Computed values

* Mn5Pt4 (I4/mmm, No. 139), at the lattice parameters of Pt4Ni5: r²SCAN density of electronic states g(E) within roughly 0.2 eV on either side of the Fermi level 0.596 states/eV per atom, spin polarisation near the Fermi level 19.15 %, maximum local spin moment 3.666 μB
* AgTa2O6 (P-1, No. 2), at the lattice parameters of V2AgO6: TM (remark: doubtful: a missing or small moment may come from starting with too little spin, or none) density of electronic states g(E) within roughly 0.2 eV on either side of the Fermi level 0.469 states/eV per atom
* Ni2KIO6 (R3, No. 146): GGA-PBEsol (remark: not the ground state; without LO-TO splitting) maximum zone-center phonon frequency (no LO-TO splitting) 652 cm⁻¹
* Mo2WN (P63/mmc): SevenNet-0 (machine-learned potential) G_Hill 49.61 GPa, polycrystalline Young's modulus (Hill) 140.2 GPa, c11 358.2 GPa, c12 269.6 GPa, c13 215.0 GPa, c33 331.0 GPa
* Zn4HgSSe4 (R3m, No. 160): r²SCAN E_form -0.72 eV/atom
* W3VS8 (P-6m2), on the lattice of W3VSe8: PBEsol+DMFT max. long-lived d moment (PM state) 0.596 μB, largest unscreened (instantaneous) d-shell local moment 1.832 μB, mass enhancement factor 1.586
* Cu10AlIn (P-62m), +1% biaxial strain in the (0001) plane: PET-OMat-S (machine-learned potential) strain energy per atom 1.791 meV per atom, mean in-plane normal stress in the tension-positive convention 2.207 GPa
* BaSrY2O5 (P-1), -1.5% biaxial strain in the (001) plane: HSE calculated lowest direct band-gap energy E_dir 4.686 eV
* CdLi4N2 (C2/m, No. 12): MACE-MPA-0 (machine-learned potential) G_Hill 37.25 GPa, polycrystalline Young's modulus (Hill) 93.18 GPa, c11 108.0 GPa, c12 27.62 GPa, c13 26.44 GPa, c33 204.6 GPa
* Al3InAs2P2 (P3m1, No. 156): r²SCAN ρ_calc 3.690 g/cc, average nearest-neighbor distance ⟨d_NN⟩ 2.420 Å, lattice parameter a 4.007 Å, c-axis length 13.19 Å, average P-site bond length (4 nearest neighbors) 2.442 Å
* AlLuH6 (R-3m, No. 166), under an applied pressure of 4 GPa: r2SCAN+D4 (remark: doubtful) conduction-band effective mass 0.29 mₑ
* TiNb4 (I4/m): MACE-MPA-0 (machine-learned potential) E_form 0.01 eV/atom